Computed values

When a surface Hf atom (bonded to 6 O, and to N of the adsorbate; 1.8 Å below the adsorbate-free surface's top heavy atom) beside the adsorbed product of the step O-Hf(C5H5)(NMe2)2* + H2O → O-Hf(C5H5)(NMe2)(OH)* + HNMe2 (earlier: HfCp(NMe2)3 binds at O-H and loses NMe2 as HNMe2) on hydroxylated monoclinic HfO2(-111), with 2.3 terminal OH and 2.3 bridging OH per nm² (coverage 0.76 per nm²) is calculated with r2SCAN on r2SCAN+rVV10 geometries (remark: the product may have lower forms), the ground-state partial charge on Hf from Bader analysis is 2.65 e and the Bader charge on Hf in the core-hole state, including the charge of the hole is 2.77 e.